First-principles data

Co₂Pt, (110) thin film, about 7 Å thick ({100} on the underlying cubic axes), with Rh for the outermost Co
functional: BEEF-vdW
E_vac − E_F: 5.41 eV

YTe₂, (100) thin film, about 11 Å thick
functional: DFT (r2SCAN)
remark: doubtful
DOS near E_F (about ±0.2 eV): 0.367 states/eV per atom

RuSeTe (010) surface in P2₁/c, no. 14, 12.3 Å film
functional: optB86b-vdW
electron affinity (EA): 4.65 eV

Mn₃Ir (111) surface in Pm-3m, no. 221, 6.2 Å film
functional: DFT-PBEsol
remark: doubtful: the cells may be in different spin or electronic states, so their differences needn't come from the stated change
magnetic moment: 0.51 μB/atom

hexagonal HoH₃O₃ (0001) surface, 3.5 Å film
functional: PBEsol+SOC
magnetic moment: 0.55 μB/atom

La6RhCo in R-3, Ru substituting for Rh, 1 in 4
functional: SOGGA
energy of substitution: 0.75 eV

NiPd₃Pt₄Sn₄ in Cm, no. 8
functional: DFT (r2SCAN)
formation energy from the elements: -0.40 eV atom⁻¹

Zr₅RuFe₄ (110) surface in P4/mmm, no. 123, 8.9 Å film
functional: hybrid DFT (HSE06)
calculated band-gap energy: 0.00 eV

GaAlAsSb (11-20) surface in R3m, no. 160, 10.4 Å film
functional: DFT (LDA)
ionization energy: 4.97 eV

Zr₅Rh₄Cu (110) surface in P4/mmm, no. 123, 9.3 Å film
functional: DFT (r2SCAN)
DOS near E_F (about ±0.2 eV): 0.758 states/eV per atom

CoPd₃Se₆ in R-3, no. 148, substitutional tin on the palladium site (8-fold site), 1 in 12
functional: DFT (r2SCAN)
DOS near E_F (about ±0.4 eV): 0.457 states/eV per atom

Sn₁₄SiC in I-42m, no. 121
functional: DFT-PBEsol
volume: 30.7 A^3/atom

Mo6BiSe8 in R-3, Ti substituting for Mo, 1 in 12
functional: MS-PBEl
remark: doubtful: the cells may differ in a second way, such as a distortion that only some of them made, so their differences needn't come from the stated change
DOS near E_F (about ±0.4 eV): 0.333 states/eV per atom

Co7Pt3 in C2/m, (100) surface, 12.8 Å film
functional: DFT-PBEsol
⟨d_NN⟩: 2.490 Å
height difference between the highest and lowest nuclei in the film: 11.41 Å
min. internuclear distance: 2.446 Å

MnCo₂Ge in Fm-3m, no. 225
functional: HSEsol
DOS near E_F (about ±0.4 eV): 0.363 states/eV per atom
electron spin polarization in an energy window around E_F: -6.60 %
largest atomic spin magnetic moment: 3.556 Bohr magnetons
expt.: ordered moment = 3.61 μB (for Mn, spin moment, neutron scattering)

CoPtSi in F-43m
functional: LAK
DOS near E_F (about ±0.4 eV): 0.454 states/eV per atom

beta-TeI, freestanding sheet, 2 layers
functional: rVV10
energy of cleavage: 0.35 J m⁻²

CaMg4Rh in Pmma, neutral Mg vacancy (5-fold site), 24-atom cell
functional: hybrid DFT (HSE06)
DOS near E_F (about ±0.4 eV): 0.431 states/eV per atom

CaNiGa₄ in Pmma, no. 51
functional: PET-OMat-S (machine-learned potential)
shear modulus (VRH average): 33.47 GPa
Hill-averaged Young's modulus: 85.02 GPa
ν_VRH: 0.270
longitudinal wave velocity of the polycrystalline aggregate: 4.269 km s⁻¹
shear sound speed (polycrystalline): 2.396 km s⁻¹
Debye temperature from elastic wave velocities: 303.3 K

Fe₃Co₂Si₃ in Cmmm, no. 65
functional: PET-OMat-S (machine-learned potential)
remark: doubtful: the cell and its end members may not have kept one structure
ΔE_mix vs. Cmmm Fe₅Si₃ and Cmmm Co₅Si₃: 14.01 meV atom⁻¹

ZnAl₃ (110) surface in P4/mmm, no. 123, 6.0 Å film
functional: DFT-PBEsol
DOS near E_F (about ±0.2 eV): 0.509 states/eV per atom

TiRu₄Ge₃ (100) surface in I4/mmm, no. 139, 10.6 Å film
functional: DFT (r2SCAN)
E_vac − E_F: 4.73 eV

FrAgS in Cmcm, no. 63, neutral vacancy on the francium sublattice, 24-atom cell
functional: DFT-PBEsol
mean outward displacement of first-shell atoms from the defect site: -0.054 Å
maximum atomic displacement in the host lattice: 0.517 Å

Na2LiRhH6 in Fm-3m, (110) surface, 7.6 Å film
functional: DFT (r2SCAN)
ionization energy: 5.68 eV